Crystal; Symmetry; System; Theory; Square root of the one-axis MSD of lithium atoms at 0 K calculated with r²SCAN+U [Å]; Square root of the one-axis MSD of lithium atoms at 298 K calculated with r²SCAN+U [Å]
Li2Co3O6; C2/m; element: Li; harmonic phonons (r2SCAN+U, with PBEsol+U's Born charges); 0.0917; 0.126